Calculated properties

| Formula | Space group | Case | Functional | Lowest static mode wavenumber in the superlattice at 300 K from SCPH using an r2SCAN-corrected machine-learned force field [cm-1] | Static frequency of the softest cell-doubling mode at 300 K (SCPH, r2SCAN-corrected potential) [cm-1] | Static frequency of the lowest-lying zone-centre optic mode at 300 K by SCPH with an interatomic potential corrected to the r2SCAN level [cm-1] | Anharmonicity score σ^A with quantum zero-point fluctuations at 300 K from SCPH using an r2SCAN-corrected machine-learned potential | Equilibrium volume at 300 K (SCPH, r2SCAN-corrected MLIP) [A^3/atom] | Vibrational free energy at 300 K from SCPH with an r2SCAN-corrected potential [meV per atom] |
|---|---|---|---|---|---|---|---|---|---|
| cubic BaSi₂S₅ | Fd-3m, No. 227 | temperature: 300 | self-consistent phonons (a learned potential corrected by r2SCAN, on DFT's structure as the potential relaxed it when warm) | -6 | -6 | 6 | 0.22 | 25.71 | -0.3 |
| tetragonal AlTlF₆ | P4₁22, No. 91 | temperature: 300 | self-consistent phonons (a learned potential corrected by r2SCAN, on DFT's structure as the potential relaxed it when warm) | 20 | 20 | 21 | 0.28 | 18.79 | 18.0 |